DFT results

Compound  Space group  Method  Remark  net magnetic moment μ [Bohr magnetons per atom]
NaSiS2  P2/m  r2SCAN+rVV10  -  0.0
GdAgSb2  P4/nmm  r2SCAN meta-GGA  the magnetic order is undecided  0.0
Ti3Tl  I4/mmm  r2SCAN meta-GGA  -  0.0
NaGaW2O8  C2/c  r2SCAN+U  -  0.0
Ca2InTaO6  P21/c  r2SCANh  -  0.0
Nd2CoC  Immm  r2SCAN meta-GGA  4f moments left out  0.0
L12 Pd3Au  Pm-3m  r2SCAN meta-GGA  the magnetic order is undecided  0.2
NaCa3RuO6  R-3c  r2SCAN meta-GGA  -  0.0
Ba3P4  Fdd2  r2SCAN+rVV10  -  0.0
Mn5Ni8Sn3  R-3m  r2SCAN meta-GGA  -  1.4
ZnInGaSe4  I-4  r2SCAN+rVV10  -  0.0
Mg4ZnSe5  P21  r2SCAN+rVV10  -  0.0